## CaGa2Si2 (P-3m1, #164), in the unit cell of LaGa2Si2
r²SCAN results
mean distance to the nearest neighbour: 2.647 Å
mean distance from the Ca site to its 12 nearest neighbours: 3.264 Å

## BaAuIn3 (I4mm, #107)
PET-MAD-S 1.6 (machine-learned potential) results
energy of formation: -0.63 eV/atom

## SrRh2B2N (I4/mmm)
r²SCAN results
density of states within about 0.2 eV of the Fermi level: 0.229 states/eV per atom

## Ta5VN6 (P-6, #174)
PET-OMAD-S (machine-learned potential) results
bulk modulus: 296 GPa

## Li2NiO2 (R-3m, #166)
PBEsol results
energy of formation: -1.29 eV/atom

## PdCo8 (I4/mmm), +2% biaxial strain in the (001) plane
SevenNet-0 (machine-learned potential) results
volume: 11.5 Å³/atom

## delafossite CuInO2, strained +3.6% in shear between [11-20] and [1-100]
PBEsol results
lowest optical phonon at the zone centre (negative if imaginary): 124.7 cm⁻¹

## AgIn3Ga2S4Se4 (P-4, #81)
HSE06 results
highest zone-centre vibration of the computed cell: 341.8 cm⁻¹
energy of mixing from AgIn5S4Se4 and AgGa5S4Se4 in the P-42m structure: 2.488 meV/atom

## BaAlAgGe2 (I-4m2, #119)
r²SCAN results
volume: 22.7 Å³/atom

## ordered Ge0.5Sn2.5C (P3m1, #156)
HSE06 results
volume: 22.7 Å³/atom

## LiHg2AlSe4 (I-4, #82), (110) plane strained biaxially by +3%
r²SCAN results
calculated smallest direct gap: 1.098 eV

## Ga3AlBi3N (Pmm2)
PET-OMat-S (machine-learned potential) results
volume: 25.1 Å³/atom

## La2AgGa3 (P3m1, #156), at a pressure of 1.5 GPa
MACE-MPA-0 (machine-learned potential) results
volume: 23.2 Å³/atom

## TiCu3In4 (P4/mmm, #123)
MS-PBEl results
volume: 17.3 Å³/atom

## In3Al2N2Sb3 (R3m)
HSE12s results
calculated band gap: 0.00 eV

## V2MoO8 (Cmm2, #35), (001) plane strained biaxially by -1%
PBEsol results
energy relative to the unstrained cell: 2.544 meV/atom
mean in-plane stress, positive in tension: -3.066 GPa

## LaCuTe (P4/nmm)
r²SCAN results
lowest optical phonon at the zone centre (negative if imaginary): -59.23 cm⁻¹

## Hg3Sn2Se4Te (R3m, #160)
r²SCAN+rVV10 results
remark: doubtful
density of states within about 0.2 eV of the Fermi level: 0.331 states/eV per atom

## BaAg2SnS2Se2 (C2, #5), (001) in-plane biaxial strain of +2%, no out-of-plane cell relaxation
LAK results
calculated smallest direct gap: 1.462 eV

## Y3AlN4 (R-3m, #166)
r²SCAN results
density: 5.564 g/cm³
mean distance to the nearest neighbour: 2.334 Å
lattice constant a: 3.343 Å
lattice constant c: 32.36 Å
mean distance from the Y site to its 6 nearest neighbours: 2.401 Å

## NiSiGe (Pmn21, #31)
PBEsol results
energy of formation: -0.25 eV/atom

## BaTa2As2O11 (R-3m, #166), (11-20) plane strained biaxially by +2.4%
PBEsol results
energy relative to the unstrained cell: 7.650 meV/atom
mean in-plane stress, positive in tension: 3.190 GPa

## LaSc3S4 (Pm-3m), +1.5% biaxial strain in the (001) plane
HSE12 results
remark: without LO-TO splitting
top optical phonon: 396 cm-1

## HfSnSe4 (P2/m)
rVV10 results
volume: 26.7 Å³/atom